Calculated properties

[PET-MAD-S 1.6 (machine-learned potential)] CaZn2PSb (space group Pmmm): bulk modulus = 56 GPa
[GFN1-xTB (tight binding)] SnGeSi14 (space group Amm2): volume = 23 Å³ per atom